DFT results

ZnYAl₄ (Immm) / PBEsol / E_form -0.21 eV atom⁻¹
ordered AgAlSe₁.₅S₀.₅ (C2) / PET-OMAD-S (machine-learned potential) / E_form -0.61 eV atom⁻¹
Hf₄Nb₄NiPd₃ (I4mm) / r²SCAN / E_form -0.37 eV atom⁻¹
Cd₃In₂GaSb₃S₃ (Cm) / PBEsol / E_form -0.32 eV atom⁻¹
BaAuAgSnGe (C2) / MS-PBEl / E_form -0.52 eV atom⁻¹
ScIrSn (F-43m) / rev-vdW-DF2 / E_form -0.71 eV atom⁻¹
SrCaPtCu (F-43m) / PBEsol / E_form -0.36 eV atom⁻¹
ordered Sc₃SiTe₁.₅Se₀.₅ (C2) / r²SCAN / E_form -1.28 eV atom⁻¹
MgZr₂Sn (I4/mmm) / r²SCAN / E_form -0.37 eV atom⁻¹
KZnP (P6₃/mmc) / SCAN / E_form -0.56 eV atom⁻¹
WB₂ (Pmmn) / PET-OMAD-S (machine-learned potential) / E_form -0.37 eV atom⁻¹
RbAuS2 (P4/mbm) / WC / E_form -0.65 eV atom⁻¹
TiPt2Ni (I-4m2) / N12 / E_form -0.70 eV atom⁻¹
Ga₂Al (C2/m) / HSE06 / E_form 0.03 eV atom⁻¹
GaAl₂N₃ (Imm2) / RPA@r2SCAN / E_form -1.27 eV atom⁻¹
Ti₃NbC₂ (R-3m) / AM05 (remark: doubtful: it includes the strain energy of another functional's geometry) / E_form -0.65 eV atom⁻¹
SrCa₂MgO₄ (Cmmm) / PBEsol / E_form -2.82 eV atom⁻¹
Sr₂TiAlO₆ (Fm-3m) / HSE06 / E_form -2.91 eV atom⁻¹
Sr₂Hf₃O₈ (C2/m) / HSE06 / E_form -3.45 eV atom⁻¹
ZrTaFe₂ (P4/mmm) / PBEsol / E_form -0.21 eV atom⁻¹
Ag₅Li (Pmmm) / r2SCAN+SOC (remark: doubtful: it includes the strain energy of another functional's geometry) / E_form -0.07 eV atom⁻¹
LiHfCu₄ (F-43m) / LDA (remark: doubtful: it includes the strain energy of another functional's geometry) / E_form -0.11 eV atom⁻¹
ordered Sr₀.₅Ca₀.₅Rh₂Sn₂ (Cmmm) / PET-MAD-S 1.6 (machine-learned potential) / E_form -0.64 eV atom⁻¹
IrBiTe (P2₁3) / PBEsol / E_form -0.23 eV atom⁻¹